[r2SCAN shifted to the HSE06 gap + spin-orbit coupling] Pb2(BO3)Br (P321): refractive index at 589 nm (across c) = 2.13, refractive index at 589 nm (along c) = 2.10
[r2SCAN shifted to the HSE06 gap] Cu2GeNiS4 (C2): refractive index at 589 nm (along b) = 2.94, refractive index at 589 nm (at 14° from c) = 2.78, refractive index at 589 nm (at 41° from a) = 2.86
[r2SCAN+U shifted to the HSE06 gap] CaFe4O8Ra (P-31m): refractive index at 589 nm (across c) = 2.04, refractive index at 589 nm (along c) = 2.08
[r2SCAN+rVV10 shifted to the HSE06 gap] AsCl6KTl2 (R-3): refractive index at 589 nm (across c) = 2.08, refractive index at 589 nm (along c) = 2.09
[r2SCAN+U+rVV10 shifted to the HSE06 gap] Br8EuFe2 (C2/m): refractive index at 589 nm (at 7° from c) = 1.08, refractive index at 589 nm (nearly perpendicular to the bc plane) = 1.89, refractive index at 589 nm (along b) = 1.88
[r2SCAN shifted to the HSE06 gap] CuZnP2O7 (C2): refractive index at 589 nm (at 31° from a) = 1.66, refractive index at 589 nm (at 48° from c) = 1.77, refractive index at 589 nm (along b) = 1.78
[r2SCAN shifted to the HSE06 gap] HO6SrTeV (P2_1/c): refractive index at 589 nm (at 41° from c) = 1.96, refractive index at 589 nm (at 30° from a) = 1.98, refractive index at 589 nm (along b) = 2.04
[r2SCAN shifted to the HSE06 gap] F6K4Mg (R-3c): refractive index at 589 nm (across c) = 1.39, refractive index at 589 nm (along c) = 1.40
[r2SCAN+rVV10 shifted to the HSE06 gap] RbKSe2 (P-62m): refractive index at 589 nm (across c) = 1.83, refractive index at 589 nm (along c) = 2.29
[r2SCAN+rVV10 shifted to the HSE06 gap] H7LiO16S4 (P1): refractive index at 589 nm (at 46° from c) = 1.54, refractive index at 589 nm (at 55° from b) = 1.56, refractive index at 589 nm (at 36° from b) = 1.61
[r2SCAN shifted to the HSE06 gap] F8Rb2Sn (C2/m): refractive index at 589 nm (at 7° from c) = 1.37, refractive index at 589 nm (along b) = 1.37, refractive index at 589 nm (nearly perpendicular to the bc plane) = 1.47
[r2SCAN shifted to the HSE06 gap] O24PSi5YZr5 (C222): refractive index at 589 nm (along a) = 1.94, refractive index at 589 nm (along b) = 1.86, refractive index at 589 nm (along c) = 1.86
[r2SCAN shifted to the HSE06 gap + spin-orbit coupling] Ac2SnAt2 (R-3m): refractive index at 589 nm (across c) = 2.46, refractive index at 589 nm (along c) = 3.31
[r2SCAN+rVV10 shifted to the HSE06 gap] C12H10O4PbS2 (C2/c): refractive index at 589 nm (along b) = 1.89, refractive index at 589 nm (along a) = 2.18, refractive index at 589 nm (along c) = 2.70
[r2SCAN+rVV10 shifted to the HSE06 gap] Cs2O2Pt (I4/mmm): refractive index at 589 nm (across c) = 1.86, refractive index at 589 nm (along c) = 2.29
[r2SCAN shifted to the HSE06 gap] Sr2CaTi3O9 (Fmm2): refractive index at 589 nm (along a) = 2.31, refractive index at 589 nm (along b) = 2.31, refractive index at 589 nm (along c) = 2.32